[PBE] hexagonal InGaO3 [P63/mmc]: calculated lowest direct band-gap energy E_dir = 1.722 eV; vs experiment: InGaO3 (β-Ga2O3 type, C2/m): band gap = 3.3 eV (approximate)
[PBE] Nb3HfO8 [Imm2] (remark: doubtful: it includes the strain energy of another functional's geometry): E_f = -2.7 eV atom⁻¹
[PET-MAD-S 1.6+D3(BJ) (machine-learned potential)] Ru4GeSi3 [R3], +2.4% biaxial strain in the (11-20) plane (remark: without LO-TO splitting): highest phonon wavenumber at q = 0 (without LO–TO splitting) = 408 cm⁻¹
[rev-vdW-DF2] C [R-3m], +0.8% biaxial strain in the (0001) plane: strain perpendicular to the (0001) plane = 0.196 %
[r²SCAN+D3(BJ)] LaMg2 [P63/mmc]: DOS within ~0.4 eV of EF = 0.943 states/eV per atom
[HSE06] CuMn2InTe4 [I-42m]: magnetization M = 0.0 Bohr magnetons per atom
[PET-MAD-S 1.6+D3(BJ) (machine-learned potential)] KAu3S2 [C2/m] (remark: doubtful: it relaxed to a cell whose proportions differ from the given one's by over 8%): G_VRH = 8.52 GPa, Hill-averaged Young's modulus = 23.58 GPa
[PBEsol] Cd3Be3S5Se [P3m1]: electron effective mass = 0.23 m_e